We ran DFT-HSE06 on A15 V3As (Pm-3n) and found that its calculated band gap is 0.00 eV. Experiment gives V3As (Pm-3n) a band gap of 0 eV (A15, a metal, no gap).
When Fe1 Mn2 (C2/c, no. 15) is calculated with HSE03, the calculated band gap is 0.00 eV.